Simulation summary

| compound | case | theory | remark | result |
|---|---|---|---|---|
| an S vacancy with added 2 H near the interface of amorphous HfO2 on monolayer MoS2 | 1.5 Å into the monolayer MoS2 from interface 1 | HISS | one site in one model; the passivant doesn't stay bonded at the defect; its depth differs with its charge; a broken-symmetry spin state; the same calculation in HSE06 missed its lab check | CTL (+2/+1) referenced to the VBM of single-layer MoS2 1.00 eV |
| near-interface hydrogen interstitial in a-SiO2/ML-MoS2 | 0.4 Å into monolayer MoS2 from interface 1, bonded to 1 O in charge state +1 and to 1 S in charge state -1 | HSE06+D3(BJ) | one site in one model; includes a wider rearrangement of the stack; its depth differs with its charge; this method missed its lab check | CTL (+1/0) referenced to the VBM of single-layer MoS2 1.75 eV; E_C − ε(+1/0) for monolayer MoS2 0.37 eV; +1/0 trap level above the valence band edge of amorphous SiO2 4.45 eV; E_CBM(a-SiO2) − ε(+1/0) 3.02 eV |
| near-interface oxygen interstitial in a-Al2O3/ML-MoS2 | 5.5 Å from interface 1 in a-Al2O3, coordinated by 2 Al and 1 O in the +1 charge state and by 3 Al in the -2 charge state | HISS | one site in one model; a metastable level in HSE06; not converged with the cell's size; its depth differs with its charge; the same calculation in HSE06 missed its lab check | CTL (-1/-2) referenced to the VBM of single-layer MoS2 0.98 eV |